Al4PAs3 (Amm2), under biaxial strain of +1.5% in the (001) plane | GFN1-xTB (tight binding) | E_strain 2.356 meV atom⁻¹ | average in-plane stress (σ_xx + σ_yy)/2 (tensile > 0) 1.142 GPa
CdZnAsBr (R3m) | PBEsol+D3 | lowest zone-centre optic mode frequency (negative when imaginary) 45.54 cm-1
SnSi7 (Cm) | SevenNet-l3i5 (machine-learned potential) | V/N 22.0 Å^3/atom
Ru2Ag2AlAs (P4mm) | PET-OMAD-S (machine-learned potential) | V/N 16.3 Å^3/atom
Pt2PdNiGe4 (Pm) | PET-OMat-S (machine-learned potential) | bulk modulus B_0 131 GPa
Ga2B2N3P (Cm) | DFT-PBE | harmonic average of the effective mass of holes over crystal directions 0.451 m0
Zr3Ge3N8 (R3), -2% biaxial strain in the (0001) plane | PET-MAD-S 1.6 (machine-learned potential) | V/N 12.2 Å^3/atom
vacancy-ordered double perovskite cesium hexachlorotellurate(IV) (Fm-3m), under biaxial strain of -1% in the (001) plane | DFT-r2SCAN (remark: doubtful) | harmonic average of the effective mass of holes over crystal directions 2.119 m0